First-principles data

CdPb<sub>3</sub>SeTe<sub>3</sub> (space group Pmmm), -2.4% uniaxial strain along [010] / DFT (LDA) / atomic volume 28.8 Å^3/atom
SnPbCs<sub>2</sub>Br<sub>6</sub> (space group P4/mmm), +2.4% uniaxial strain along [100] / PBE0 / computed E<sub>g</sub> (direct) 2.425 eV
AlBN<sub>2</sub> (space group P3m1), -3% biaxial strain in the (0001) plane / hybrid DFT (HSE06) / computed electronic band gap 4.97 eV
Sc2AlBN4 (space group P3m1), at 8 GPa / DFT-PBEsol / cell parameter a 3.162 Å / unit-cell parameter c 9.969 Å / mass density 3.535 g/cm3 / average nearest-neighbor distance 1.790 Å / average distance from the Sc site to its 4 nearest neighbors 2.000 Å